{"compound": "COOH on Ru(0001)", "method": "r2SCAN+rVV10//rev-vdW-DF2", "remark": "the same calculation in rev-vdW-DF2 missed its lab check", "energy of formation from H2O(g), CH4(g) and H2(g) [eV]": 1.11}
{"compound": "SiH3/CoSi2(111) (Si termination, CH2CHCH2 precoverage 6.3 nm⁻²)", "system": "surface cell area 1.12 nm²", "method": "rev-vdW-DF2", "remark": "this method missed its lab check on clean surfaces; the surface itself rearranges; the layer rearranges into a higher form than its reference, and a lower one may exist; the search may have missed a lower arrangement of the layer", "reaction energy of formation from gaseous SiH4 and gaseous H2 [eV]": 0.34, "shift in adsorption energy vs. the clean surface (positive if weaker) [eV]": 1.22}
{"compound": "hydrogen interstitial near the heterointerface of an amorphous Al2O3 film on amorphous In3GaZn2O8", "system": "distance to interface 1 = 5.8 Å, in a-Al2O3, CN(O) = 1 at q = +1, CN(Al) = 2 at q = -1, E_F - E_VBM(a-In3GaZn2O8) = 0, μ referenced to H2 molecules", "method": "HISS", "remark": "one site in one model; its depth differs with its charge; not checked against measurements", "formation energy for a defect charge of +1 [eV]": -3.18, "formation energy for a defect charge of -1 [eV]": 4.99}
{"compound": "BN adsorbed on the Al/Rh-terminated RhAl(110) surface", "method": "optB88-vdW//rev-vdW-DF2", "remark": "the same calculation in rev-vdW-DF2 missed its lab check", "energy of formation from BH3(g), NH3(g) and H2(g) [eV]": -0.58}
{"compound": "CH2 on Rh(211)", "method": "r2SCAN+rVV10//rev-vdW-DF2", "remark": "the same calculation in rev-vdW-DF2 missed its lab check; the slab's lower magnetic state isn't used", "reaction energy of formation from gaseous CH4 and gaseous H2 [eV]": 0.52}
{"compound": "SiHN(CH3)2 on the Si-terminated (111) surface of NiSi2", "method": "RPBE//rev-vdW-DF2", "remark": "the same calculation in rev-vdW-DF2 missed its lab check", "formation energy relative to CH4(g), NH3(g), SiH4(g) and H2(g) [eV]": 2.13}
{"compound": "RhCp(CO) adsorbed on Si-terminated MnP-type RhSi(011) (axes b < a < c)", "method": "rev-vdW-DF2", "remark": "this method missed its lab check", "formation energy w.r.t. Rh(s) + CH4(g) + H2O(g) + H2(g) [eV]": 6.04}
{"compound": "F interstitial in low-density amorphous InGaZnO4 (5.24 g/cm³)", "system": "site of a threefold-coordinated fluoride anion at charge -1, F bound to Ga at 1.96 Å and In at 2.38 and 2.54 Å, E_F at the bottom of the conduction band, with respect to ½F2", "method": "r²SCAN", "remark": "a learned potential made the glass; not checked against measurements; one site in one model", "energy of formation for charge state -1 [eV]": -3.29}
{"compound": "CHCHCHC adsorbate on a Si/Ti-terminated (131) slab of C54-type TiSi2 (bulk axes a < b < c)", "method": "RPBE//rev-vdW-DF2", "remark": "the same calculation in rev-vdW-DF2 missed its lab check", "reaction energy of formation from gaseous CH4 and gaseous H2 [eV]": 4.95}
{"compound": "CH3CC adsorbed on the Al/Ir-terminated IrAl(110) surface", "method": "rev-vdW-DF2", "remark": "this method missed its lab check", "reaction energy of formation from gaseous CH4 and gaseous H2 [eV]": 3.28}
{"compound": "AlH(N(CH3)3) adsorbate on Mo(110)", "method": "RPBE//rev-vdW-DF2", "remark": "the same calculation in rev-vdW-DF2 missed its lab check", "formation energy w.r.t. Al(s) + CH4(g) + NH3(g) + H2(g) [eV]": 1.58}
{"compound": "TaNF4_ad on N-term. ε-TaN(10-11)", "method": "optB88-vdW//rev-vdW-DF2", "remark": "the same calculation in rev-vdW-DF2 missed its lab check", "formation energy w.r.t. Ta(s) + HF(g) + NH3(g) + H2(g) [eV]": -9.03}
{"compound": "chlorine substituting for oxygen in amorphous indium zinc oxide with In:Zn = 2:1", "system": "at an O site with original Zn–O bonds of 2.07 and 2.10 Å and In–O bonds of 2.17 and 2.32 Å, E_F at the CBM, referenced to ½Cl2 and ½O2", "method": "HSE06", "remark": "a learned potential made the glass; not checked against measurements; one site in one model; includes a lasting rearrangement of the glass", "energy of formation for charge state -1 [eV]": 3.71}
{"compound": "nitrogen-on-oxygen substitutional defect in amorphous indium-gallium-zinc oxide (In:Ga:Zn molar ratio of 5:1:6)", "system": "O site with initial bond lengths O–Zn 1.94, 1.97, 2.03 Å and O–In 2.10 Å, Fermi level at the CBM, chemical potentials from ½N2 and ½O2", "method": "r²SCAN", "remark": "a learned potential made the glass; not checked against measurements, and a related check on crystals missed; a single hole may be bound too weakly; one site in one model", "energy of formation for charge state 0 [eV]": 4.79}
{"compound": "cyclo-CCH2CH2CHCCHCH2CH adsorbed on Ir(111)", "method": "RPBE//rev-vdW-DF2", "remark": "the same calculation in rev-vdW-DF2 missed its lab check", "reaction energy of formation from gaseous CH4 and gaseous H2 [eV]": 9.54}
{"compound": "CH3N(CH2)CH2CH2N(CH3)CH3 adsorbed on Co/Si-terminated CoSi(100)", "method": "RPBE//rev-vdW-DF2", "remark": "the same calculation in rev-vdW-DF2 missed its lab check", "energy of formation from CH4(g), NH3(g) and H2(g) [eV]": 7.43}
{"compound": "nitrogen-on-oxygen substitutional defect in amorphous indium-gallium-zinc oxide (In:Ga:Zn molar ratio of 1:3:2)", "system": "for E_F at the conduction band minimum and ½N2 and ½O2 reservoirs, at the oxygen site formerly bound to gallium at 1.82 and 1.83 Å and zinc at 1.99 Å", "method": "DD-PBE0", "remark": "a learned potential made the glass; not checked against measurements, and a related check on crystals missed; a single hole may be bound too weakly; one site in one model", "energy of formation for charge state 0 [eV]": 4.73}
{"compound": "oxygen vacancy near the a-Al2O3/a-InGaZn4O7 interface", "system": "0.4 Å from interface 2 in a-Al2O3, coordinated by 2 Al and 1 In, E_F at the a-InGaZn4O7 VBM, chemical potential referenced to O2 molecules", "method": "r²SCAN", "remark": "one site in one model; a nearby site is lower; a lower state of another sort isn't counted; includes a wider rearrangement of the stack; not converged with the cell's size; an unsure charge correction; a lower structure may be missing; not checked against measurements", "formation energy for a defect charge of +2 [eV]": 1.49}
{"compound": "CH3C(CH2)(CH3)NH2 adsorbed on Mo/N-terminated β-Mo2N(001)", "method": "optB88-vdW//rev-vdW-DF2", "remark": "the same calculation in rev-vdW-DF2 missed its lab check", "energy of formation from CH4(g), NH3(g) and H2(g) [eV]": 1.21}
{"compound": "interstitial O in amorphous In-Ga-Zn oxide (In:Ga:Zn = 1:1:2)", "system": "at a site where it rests at charge 0 as a peroxide ion, with O bonded to Ga at 1.97 Å, Ga at 2.05 Å, and O bonded to Ga at 1.92 Å, Zn at 1.95 Å, Fermi level at the conduction band minimum, against ½O2", "method": "HISS", "remark": "a learned potential made the glass; not checked against measurements, and a related check on crystals missed; a single hole may be bound too weakly; one site in one model; includes a lasting rearrangement of the glass", "energy of formation for charge state -1 [eV]": 0.10}
{"compound": "OH adsorbed on Si-terminated PtSi(011) (axes b < a < c)", "method": "rev-vdW-DF2", "remark": "this method missed its lab check", "reaction energy of formation from gaseous H2O and gaseous H2 [eV]": -1.47}
{"compound": "chlorine-on-oxygen substitutional defect in amorphous indium-gallium-zinc oxide (In:Ga:Zn molar ratio of 3:1:1)", "system": "mean over sites, Fermi level at the conduction band minimum, against ½Cl2 and ½O2", "method": "r²SCAN", "remark": "a learned potential made the glass; not checked against measurements; the sites that gave a value needn't be typical; some sites trap no further electrons; some of its traps are shallow in r2SCAN, and may ionise in a larger cell", "energy of formation for charge state -1 [eV]": 3.34}
{"compound": "Si_C near the 4H-SiC(11-20)/SiO2 interface", "system": "0.3 Å into the 4H-SiC from interface 2, at a site bonded to 1 O + 3 Si, Fermi level at the VBM of 4H-SiC, against Si and graphite", "method": "HSE06", "remark": "one site in one model; includes a wider rearrangement of the stack; not checked against measurements", "formation energy for a defect charge of -2 [eV]": 8.04}
{"compound": "interstitial N2 molecule in amorphous In-Ga-Zn oxide (In:Ga:Zn = 1:2:1)", "system": "averaged over sites adjacent to voids, E_F at the CBM, relative to N2 gas", "method": "HISS", "remark": "a learned potential made the glass; not checked against measurements; without dispersion", "energy of formation for charge state 0 [eV]": 0.91}